Task: estimate the r2SCAN result for a neutral Cs antisite on the Sr site (Cs_Sr) in Cs2SrMgBi2 in P-4m2 (24-atom cell, from the pure elements).
Answer: formation energy E_f 2.9 eV

Q: What does r2SCAN give for Sr3MoO6 in R-3?
A: The calculated widest gap in the density of states around E_F is 2.908 eV and the calculated energy separation between the highest filled and lowest empty states is 2.908 eV.

Task: estimate the PBEsol result for K2Li2PbO4 in C2/m.
Answer: average volume per atom 13 A^3/atom

Task: estimate the r2SCAN result for Mg4Pt2PdAu in R-3m.
Answer: average volume per atom 16 A^3/atom

Q: What does PBEsol give for the neutral C interstitial (C_i) in La4IrPdTe2 in P2/m (32-atom cell)?
A: The mean density of states in a window of roughly ±0.4 eV centred on E_F is 0.563 states/eV per atom.

Task: estimate the GAM result for Al-site Zn (Zn_Al) (10-fold site) in Nb2Al3 in Fdd2 (1 in 18).
Answer: energy of substitution 0.4 eV

Q: What does HSE06 give for CaPt3P (100) in I4mm (8.0 Å film)?
A: The WF is 3.9 eV.

Task: estimate the LDA result for Li4Cd2Si2SeS5Te2 in P1.
Answer: hole effective mass m_h* harmonically averaged over directions 0.920 mₑ

Q: What does PET-MAD-S 1.6 (machine-learned potential) give for AlGa3NPAs2 in Cm?
A: The average volume per atom is 19 A^3/atom.

Task: estimate the PET-OMAD-S (machine-learned potential) result for Pd5Sn2 in Ibam.
Answer: min. optical phonon freq. at Γ (imag. as negative) -27.36 cm^-1

Task: estimate the rVV10 result for a neutral Se vacancy (site 6 of 6) in BiSb5Se6Te3 in P1 (30-atom cell, from the pure elements).
Answer: formation energy E_f 1.5 eV

Task: estimate the LDA+SOC result for Np4AsP3 in Im-3m.
Answer: net magnetic moment μ 1.6 Bohr magnetons per atom

Q: What does HSE06+D3(BJ) give for Sn-site Sb (Sb_Sn) (site 2 of 4) in VSn4S3Se7 in P3m1 (1 in 12) (remark: doubtful: the cells may differ in a second way, such as a distortion that only some of them made, so their differences needn't come from the stated change)?
A: The net μ_spin per cell is 3.148 Bohr magnetons.

Task: estimate the HISS result for CaY2HfAs4 in P2/m.
Answer: mean density of states in a window of roughly ±0.4 eV centred on E_F 0.077 states/eV per atom

Q: What does HSE06 give for HgZn4S2Te3 in Cm?
A: The average volume per atom is 26 A^3/atom.

Q: What does HISS give for Ti-site Nb (Nb_Ti) (12-fold site) in TiW in R3 (1 in 16)?
A: The mean density of states in a window of roughly ±0.4 eV centred on E_F is 0.512 states/eV per atom.

Q: What does PBEsol give for a neutral C interstitial in TiVCSi in Pmm2 (32-atom cell) (remark: doubtful: the average over energy may be far from the value at the Fermi level itself, and can even change the other way)?
A: The mean density of states in a window of roughly ±0.4 eV centred on E_F is 0.585 states/eV per atom.

Task: estimate the RS-DDH result for Al-site Pd (Pd_Al) in delafossite CuAlO2 in R-3m (1 in 13) (remark: doubtful: the run may have ended in a false, metastable or unconverged electronic or spin state).
Answer: calculated widest gap in the density of states around E_F 1.451 eV, calculated energy separation between the highest filled and lowest empty states 0.000 eV and largest on-site spin moment 0.739 Bohr magnetons

Q: What does HSE06 give for In-site Zn (Zn_In) (11-fold site) in Au7In6Sn2 in R3 (1 in 12)?
A: The mean density of states in a window of roughly ±0.4 eV centred on E_F is 0.306 states/eV per atom.

Task: estimate the optB88-vdW result for Ti2Ir13Rh in Cm (close pair) (remark: doubtful: it includes the strain energy of another functional's geometry).
Answer: pair interaction energy (negative = attractive) 0.011 eV

Task: estimate the PBEsol+DMFT result for Ti3Au5 in P4/mmm.
Answer: largest screened d-shell local moment in the paramagnetic phase 0.422 Bohr magnetons, instantaneous d-shell moment (maximum over sites) 1.699 Bohr magnetons and mass enhancement factor 1.407

Q: What does rVV10 give for TiMnS4 in P2/m (remark: without LO-TO splitting)?
A: The maximum zone-center phonon frequency (no LO-TO splitting) is 342 cm^-1.

Q: What does HSE06 give for Fe substituting for Ta in M-type LuTaO4 in C2/c (1 in 4)?
A: The calculated widest gap in the density of states around E_F is 2.279 eV, the calculated energy separation between the highest filled and lowest empty states is 2.279 eV, the net μ_spin per cell is 3 Bohr magnetons and the largest on-site spin moment is 2.764 Bohr magnetons.

Q: What does LDA give for a neutral Ga-on-Ni antisite in Fe2NiGa in F-43m (32-atom cell)?
A: The mean density of states in a window of roughly ±0.4 eV centred on E_F is 0.758 states/eV per atom, the spin polarisation in the vicinity of the Fermi level is -30.73 %, the net μ_spin per cell is 36.71 Bohr magnetons and the largest on-site spin moment is 2.518 Bohr magnetons.